First-principles data

compound; case; theory; remark; onset of the O K-edge absorption (where the cross-section reaches 0.25 Mb) [eV]; centroid of the O K-edge absorption (over 528 to 548 eV) [eV]; peak energy of the O K-edge absorption (the only peak) [eV]
a-InGaZnO4 (low density, 5.24 g/cc); "O atom (neighbours Ga at 1.89 Å (which has 4 O), Ga at 1.96 Å (4 O), Ga at 2.01 Å (4 O); 1.77 Å from the defect) at an O vacancy (charge +2; the missing O was bonded to 2 Ga and 1 Zn; nearest metals Ga at 1.8 Å, Ga at 2.0 Å, Zn at 2.3 Å, Zn at 3.0 Å and Zn at 3.7 Å), 1 eV broadening applied, energy calibrant: measured ZnO peak"; LAK with a full core hole on r2SCAN geometries; "such values missed their lab check; a learned potential made the glass; includes a lasting rearrangement of the glass"; 532.29; 538.31; 534.2